Crystal  Space group  System  Theory  Remark  Ideal hydrostatic tensile strength (first peak of the true stress) [GPa]  Engineering mean linear strain at the peak stress [%]
indium(III) arsenide  F-43m, #216  in hydrostatic tension  GGA-PBEsol  not checked against measurements  8.39  14